[r2SCAN ΔSCF on r2SCAN+rVV10 geometries] bare Pt(111), surface Pt atom (bonded to 9 Pt, and to N of the adsorbate; 0.1 Å above the adsorbate-free surface's top heavy atom) beside reacted N2O (split into N2 (on Pt) and O (on Pt)), coverage 0.94 per nm² (remark: other products may be lower): Pt 4f7/2 core-level binding energy relative to EF (calibrated against one experimental peak) = 71.58 eV, EB(Pt 4f7/2) − EB(substrate Pt 4f7/2) = 0.51 eV, initial-state contribution to the substrate-referenced platinum 4f7/2 binding-energy shift = 0.38 eV, Pt 4f7/2 core-level shift from the substrate line (final-state part only) = 0.13 eV
[r2SCAN ΔSCF on r2SCAN+rVV10 geometries] adsorbate-free Si(100) with buckled Si-Si dimers in a p(2×2) arrangement, Pt atom (bonded to 5 C, and to Si of the surface) of intact adsorbed Pt(MeCp)Me3, at a coverage of 0.85/nm² (remark: its lab check passed, but had no case like this; partly dissociated, with a bond stretched by over 18%; its calibration, in a metal, may not carry over; at best metastable, as a reacted form is lower; less sure for a transition metal in a compound): Pt 4f7/2 binding energy (referenced to the vacuum level of the adsorbate-free surface, calibrated to one measured line) = 78.07 eV